Computed values

compound  system  method  remark  result
amorphous indium gallium zinc oxide with an atomic ratio of In:Ga:Zn = 5:1:6  In atom (bonded to 5 O at 2.03 to 2.50 Å), pristine, quenched model 6  HSE06 on r2SCAN geometries  such values missed their lab check, which had only other elements; a learned potential made the glass  quadrupole coupling C_Q of ¹¹⁵In 300 MHz
amorphous indium gallium zinc oxide with an atomic ratio of In:Ga:Zn = 3:2:1  In atom (bonded to 5 O; 2.68 Å from the defect) at interstitial H (charge -1; as H on metal; nearest metals In at 1.9 Å, In at 1.9 Å, Zn at 2.3 Å, In at 2.7 Å and Ga at 3.3 Å)  DFT-r2SCAN  such values missed their lab check, which had only other elements; a learned potential made the glass; usually not the lowest form at this charge  quadrupole coupling C_Q of ¹¹⁵In 211 MHz; field-gradient asymmetry η 0.45
amorphous In-Ga oxide (In:Ga = 2:1)  In atom (bonded to 6 O; 3.81 Å from the defect) at interstitial H (charge -1; as a hydroxyl; nearest metals Ga at 2.5 Å, In at 2.6 Å, In at 2.7 Å, Ga at 2.8 Å and In at 3.5 Å)  LAK on r2SCAN geometries  such values missed their lab check, which had only other elements; a learned potential made the glass; it may ionize in a larger cell; metals trap two of the electrons, and in HSE06 such forms are almost never as stable as charge +1  quadrupole coupling C_Q of ¹¹⁵In -196 MHz
In2O3 in the amorphous phase  In atom (bonded to 5 O and 1 H; to 6 O without the defect; 2.02 Å from the defect) at an O vacancy holding one H (charge -1; as H on metal; the missing O was bonded to 4 In; nearest metals In at 1.9 Å, In at 2.2 Å, In at 2.4 Å, In at 2.4 Å and In at 3.4 Å)  LAK on r2SCAN geometries  such values missed their lab check, which had only other elements; a learned potential made the glass; it may ionize in a larger cell; metals trap two of the electrons, and in HSE06 such forms are almost never as stable as charge +1; includes a lasting rearrangement of the glass  quadrupole coupling C_Q of ¹¹⁵In -274 MHz
amorphous In-Ga-Zn oxide (In:Ga:Zn = 1:2:1)  In atom (bonded to 6 O at 2.14 to 2.29 Å), defect-free, quenched sample 7  DFT-r2SCAN  such values missed their lab check, which had only other elements; a learned potential made the glass  quadrupole coupling C_Q of ¹¹⁵In -142 MHz; field-gradient asymmetry η 0.57
amorphous In-Zn-O with In:Zn = 1:5  In atom (bonded to 5 O; 3.17 Å from the defect) at interstitial H (charge +1; as a hydroxyl; nearest metals Zn at 2.3 Å, Zn at 2.4 Å, Zn at 2.5 Å, Zn at 2.6 Å and Zn at 3.1 Å)  LAK on r2SCAN geometries  such values missed their lab check, which had only other elements; a learned potential made the glass  quadrupole coupling C_Q of ¹¹⁵In -170 MHz
amorphous In-Ga-Zn oxide (In:Ga:Zn = 2:1:3)  In atom (bonded to 6 O; 3.25 Å from the defect) at interstitial H (charge -1; as H on metal; nearest metals Zn at 1.7 Å, Zn at 1.7 Å, Zn at 2.5 Å, Zn at 2.7 Å and In at 3.0 Å)  LAK on r2SCAN geometries  such values missed their lab check, which had only other elements; a learned potential made the glass; usually not the lowest form at this charge; includes a lasting rearrangement of the glass  quadrupole coupling C_Q of ¹¹⁵In 105 MHz
amorphous indium gallium zinc oxide with an atomic ratio of In:Ga:Zn = 2:1:2  In atom (bonded to 6 O at 2.10 to 2.56 Å), pristine, quenched model 6  HSE06 on r2SCAN geometries  such values missed their lab check, which had only other elements; a learned potential made the glass  quadrupole coupling C_Q of ¹¹⁵In 236 MHz
amorphous In-Ga-Zn oxide (In:Ga:Zn = 4:1:1)  In atom (bonded to 5 O; 3.99 Å from the defect) at an O vacancy (charge 0; the missing O was bonded to 4 In; nearest metals In at 2.0 Å, In at 2.1 Å, In at 2.5 Å, In at 2.7 Å and Ga at 3.4 Å)  DFT-r2SCAN  such values missed their lab check, which had only other elements; a learned potential made the glass  quadrupole coupling C_Q of ¹¹⁵In 312 MHz; field-gradient asymmetry η 0.24
amorphous indium gallium zinc oxide with an atomic ratio of In:Ga:Zn = 1:4:1  In atom (bonded to 5 O and 1 H; to 5 O without the defect; 1.90 Å from the defect) at an O vacancy holding one H (charge -1; as H on metal; the missing O was bonded to 1 In, 1 Ga and 1 Zn; nearest metals Ga at 1.5 Å, In at 1.8 Å, Zn at 2.3 Å, In at 3.4 Å and Ga at 3.6 Å)  LAK on r2SCAN geometries  such values missed their lab check, which had only other elements; a learned potential made the glass; metals trap two of the electrons, and in HSE06 such forms are almost never as stable as charge +1  quadrupole coupling C_Q of ¹¹⁵In -114 MHz
amorphous In-Zn-O with In:Zn = 1:1  In atom (bonded to 6 O at 2.08 to 2.47 Å), pristine, quenched model 5  HSE06 on r2SCAN geometries  such values missed their lab check, which had only other elements; a learned potential made the glass  quadrupole coupling C_Q of ¹¹⁵In 244 MHz
amorphous In-Zn-O with In:Zn = 5:1  In atom (bonded to 6 O; 3.90 Å from the defect) at interstitial H (charge -1; as H on metal; nearest metals In at 1.7 Å, In at 2.5 Å, In at 3.1 Å, In at 3.3 Å and In at 3.4 Å)  LAK on r2SCAN geometries  such values missed their lab check, which had only other elements; a learned potential made the glass; usually not the lowest form at this charge; includes a lasting rearrangement of the glass  quadrupole coupling C_Q of ¹¹⁵In -295 MHz